Simulation summary

compound, case, method, remark, result
amorphous InZnO_x (In/Zn = 1/5), "Zn atom (bonded to 4 O; 2.55 Å from the defect) at interstitial H (charge +1; as a hydroxyl; nearest metals Zn at 2.5 Å, Zn at 2.5 Å, Zn at 2.5 Å, Zn at 2.6 Å and Zn at 2.7 Å)", DFT-r2SCAN, such values missed their lab check; a learned potential made the glass, QCC C_Q for Zn-67 27.6 MHz; asymmetry parameter of the nuclear quadrupole interaction 0.32
gas-phase reaction Zr(NMe2)(OMe)3 → Zr(OMe)3 + NMe2, -, a collision-limit estimate on r²SCAN-D4//PBE0-D3(BJ), not checked against measurements, log₁₀ of the upper-bound high-pressure-limit rate coefficient in s⁻¹ at 200 °C -16.5; log₁₀ of the upper-bound high-pressure-limit rate coefficient in s⁻¹ at 300 °C -10.2; log₁₀ of the upper-bound high-pressure-limit rate coefficient in s⁻¹ at 400 °C -5.7
one absorbed water molecule (undissociated or split into a hydroxyl pair) in an amorphous oxide with cation ratio In:Ga:Zn = 1:1:2, "at a site beside a void where it rests at charge 0 as two hydroxyls, with O bonded to Ga at 1.85 Å, Zn at 2.07 Å, and O bonded to Zn at 2.03 Å, In at 2.19 Å, Zn at 2.44 Å, Fermi level at the conduction band minimum, against water vapour", HSE06 (relaxed in HSE06), "a learned potential made the glass; not checked against measurements, and a related check on crystals missed; without dispersion; one site in one model", "E_form, charge state 0 -1.00 eV"
product adduct in the gas-phase ligand-exchange reaction of IrCl₃ with Al(CH₃)₃ to give Ir(CH₃)Cl₂ and Al(CH₃)₂Cl, triplet, ωB97X-D3(BJ), -, Mayer bond order for the additional inter-reactant Cl-Al bond 0.94; net Hirshfeld charge on the first reactant moiety -0.21 e; spin density summed over the first reactant's atoms 1.89
hydroxylated w-ZnO(0001) with a bridging OH coverage of 5.6 nm⁻², "surface O atom (bonded to H and 2 Zn; accepting an H bond from O; 0.1 Å above the adsorbate-free surface's top heavy atom) beside the adsorbed product of the step O-H* + Hf(NMe2)4 → O-Hf(NMe2)3* + HNMe2, coverage 0.92 per nm²", HSE06 ΔSCF on r²SCAN+rVV10 geometries, "its lab check passed, but had no case like this; the slab has an unscreened polarization field; the slab's own field lowers the top's lines by roughly 0.2 eV against the substrate's; the product may have lower forms", oxygen 1s ionisation energy referred to the adsorbate-free surface's vacuum level after calibration against a single measured line 534.61 eV; O 1s binding energy shift relative to the substrate peak 1.49 eV
intermediate in the aqueous cleavage of the Si-O bond of Si(OSi(OH)3)2F-OSi(OH)3 (a cluster model of SiO2) by H3PO4, "3 further explicit waters, etchant at 1 mol/L, associative path; at this point: adduct", B3LYP-D4/C-PCM, -, Si–O(leaving group) distance 1.653 Å
CH₃NCH₂/Mo(111) adsorption system, -, detailed balance with unit sticking on rev-vdW-DF2, this method missed its lab check on binding energies, log10 k_des(200 °C) in s⁻¹ -6.8; log10 k_des(300 °C) in s⁻¹ -2.6; log10 k_des(400 °C) in s⁻¹ 0.3
the hcp Ru(0001) / CsCl-type ScAl(110) junction, "listed from the bottom up, matched at 10:4 surface cells, strained by up to 0.9%, each crystal's close-packed rows turned from the last one's by 6°", DFT-PBEsol, the same calculation in r2SCAN missed its lab check; an idealized interface, adhesion work of ScAl atop Ru 4.32 J/m^2